Calculated properties

Within r2SCAN, ordered Zr₀.₈Ti₀.₂O [C2/m, #12] is found to have a formation energy per atom of -2.73 eV per atom.
Within r2SCAN, intermetallic BaPtBi₃ [Pmn2₁, #31] is found to have a formation energy per atom of -0.55 eV per atom.
Al1 In1 N4 Sc1 Y1 [P2/m, #10] was studied in r2SCAN, where its formation energy per atom equals -1.29 eV per atom.
Within PET-OMat-S (machine-learned potential), the cobalt nickel platinum silicide Co₂Ni₃PtSi₆ [Pm, #6] is found to have a formation energy per atom of -0.47 eV per atom.
intermetallic CaYCu₂Ga₄ [Amm2, #38] was studied in HSE06 (remark: doubtful: it includes the strain energy of another functional's geometry), where its formation energy per atom equals -0.48 eV per atom.
the zinc copper tin oxide ZnCuSn₂O₆ [R3, #146] was studied in PBEsol, where its formation energy per atom equals -1.38 eV per atom.
Within LDA, ordered Hf₀.₅Zr₁.₅Ni₃ [Cm, #8] (remark: doubtful: it includes the strain energy of another functional's geometry) is found to have a formation energy per atom of -0.42 eV per atom.
the zirconium tungsten titanium telluride Zr₂WTiTe₈ [C2/m, #12] was studied in PET-OMat-S (machine-learned potential) (remark: doubtful: it includes the strain energy of another functional's geometry), where its formation energy per atom equals -0.57 eV per atom.